{"formula": "Ca1 Sb1 Sr1", "sg": "I4/mmm, no. 139", "xc": "r2SCAN+rVV10", "total magnetic moment per atom [Bohr magnetons per atom]": 0.00}
{"formula": "Al2 B4 C5 Ti5 W4", "sg": "P6₃/mmc, no. 194", "xc": "DFT-PBEsol", "total magnetic moment per atom [Bohr magnetons per atom]": 0.00}
{"formula": "S2 Sr3 Te1", "sg": "P3̄m1, no. 164", "xc": "r2SCAN+rVV10", "total magnetic moment per atom [Bohr magnetons per atom]": 0.00}
{"formula": "YPd", "sg": "P213", "xc": "DFT-r2SCAN", "total magnetic moment per atom [Bohr magnetons per atom]": 0.00}
{"formula": "ReB2-type tungsten diboride", "sg": "P6₃/mmc, no. 194", "xc": "DFT-r2SCAN", "total magnetic moment per atom [Bohr magnetons per atom]": 0.00}
{"formula": "Ir1 Si2", "sg": "Fm3̄m, no. 225", "xc": "DFT-PBEsol", "total magnetic moment per atom [Bohr magnetons per atom]": 0.00}
{"formula": "Y2ReIr3", "sg": "R-3m", "xc": "DFT-r2SCAN", "total magnetic moment per atom [Bohr magnetons per atom]": 0.00}
{"formula": "La12 Nb4 O27 Se1", "sg": "P1, no. 1", "xc": "DFT-r2SCAN", "total magnetic moment per atom [Bohr magnetons per atom]": 0.00}
{"formula": "Cr1 Si15 Ta48", "sg": "P1, no. 1", "xc": "DFT-r2SCAN", "remark": "the magnetic order is undecided", "total magnetic moment per atom [Bohr magnetons per atom]": 0.03}
{"formula": "Be4 Mg3 Te8 Zn1", "sg": "P1, no. 1", "xc": "r2SCAN+rVV10", "total magnetic moment per atom [Bohr magnetons per atom]": 0.00}
{"formula": "N1 Os2 Sc4", "sg": "Fd3̄m, no. 227", "xc": "DFT-r2SCAN", "total magnetic moment per atom [Bohr magnetons per atom]": 0.00}
{"formula": "Hf3 O15 Zr5", "sg": "Fmm2, no. 42", "xc": "DFT-r2SCAN", "total magnetic moment per atom [Bohr magnetons per atom]": 0.00}
{"formula": "Ni2Ga2Ge", "sg": "P-3m1", "xc": "DFT-r2SCAN", "total magnetic moment per atom [Bohr magnetons per atom]": 0.00}
{"formula": "Cu2 Ni3", "sg": "I4/mmm, no. 139", "xc": "DFT-r2SCAN", "remark": "the magnetic order is undecided", "total magnetic moment per atom [Bohr magnetons per atom]": 0.42}
{"formula": "Os2 Sc1 V1", "sg": "Fm3̄m, no. 225", "xc": "DFT-r2SCAN", "total magnetic moment per atom [Bohr magnetons per atom]": 0.00}
{"formula": "MgRhIr2O8", "sg": "Immm", "xc": "DFT-r2SCAN", "total magnetic moment per atom [Bohr magnetons per atom]": 0.00}
{"formula": "Cu2 O13 Ti6", "sg": "C2/m, no. 12", "xc": "r2SCAN+U", "total magnetic moment per atom [Bohr magnetons per atom]": 0.00}
{"formula": "Co2TiGa", "sg": "Fm-3m", "xc": "DFT-r2SCAN", "total magnetic moment per atom [Bohr magnetons per atom]": 0.00, "measured": "saturation moment per atom 0.188 μB (L2_1)"}
{"formula": "ScPt2Zn", "sg": "Fm-3m", "xc": "DFT-r2SCAN", "total magnetic moment per atom [Bohr magnetons per atom]": 0.00}
{"formula": "Li2GeO3", "sg": "C2/m", "xc": "r2SCANh", "total magnetic moment per atom [Bohr magnetons per atom]": 0.00}
{"formula": "NaSr2Si2PN6", "sg": "P21/c", "xc": "DFT-r2SCAN", "total magnetic moment per atom [Bohr magnetons per atom]": 0.00}
{"formula": "B1 Ba2 Ge2 N1", "sg": "Imm2, no. 44", "xc": "r2SCAN+rVV10", "total magnetic moment per atom [Bohr magnetons per atom]": 0.00}
{"formula": "Be3 Mg1 S1 Se3", "sg": "Pm, no. 6", "xc": "r2SCAN+rVV10", "total magnetic moment per atom [Bohr magnetons per atom]": 0.00}
{"formula": "K4 Mg3 P4 Zn1", "sg": "P4̄2m, no. 111", "xc": "DFT-HSE06", "total magnetic moment per atom [Bohr magnetons per atom]": 0.00}
{"formula": "Ba4 Se1 Si1 Te1", "sg": "I2₁2₁2₁, no. 24", "xc": "r2SCAN+rVV10", "total magnetic moment per atom [Bohr magnetons per atom]": 0.00}
{"formula": "Zr2Cu2GeSi", "sg": "I4mm", "xc": "DFT-r2SCAN", "total magnetic moment per atom [Bohr magnetons per atom]": 0.00}
{"formula": "Na8Ca2Zr26N39", "sg": "P1", "xc": "DFT-r2SCAN", "total magnetic moment per atom [Bohr magnetons per atom]": 0.00}
{"formula": "HfTe2", "sg": "P63mc", "xc": "r2SCAN+D4", "total magnetic moment per atom [Bohr magnetons per atom]": 0.00}
{"formula": "Ba2 Ca1 Cr1 O6", "sg": "Cmc2₁, no. 36", "xc": "r2SCAN+U", "total magnetic moment per atom [Bohr magnetons per atom]": 0.00}
{"formula": "Ba2 O5 Y2", "sg": "Pbam, no. 55", "xc": "DFT-r2SCAN", "total magnetic moment per atom [Bohr magnetons per atom]": 0.00}
{"formula": "Al1 Bi1 Cl4", "sg": "R3, no. 146", "xc": "DFT-r2SCAN", "total magnetic moment per atom [Bohr magnetons per atom]": 0.00}
{"formula": "Al7Ge33", "sg": "P-3", "xc": "DFT-r2SCAN", "total magnetic moment per atom [Bohr magnetons per atom]": 0.00}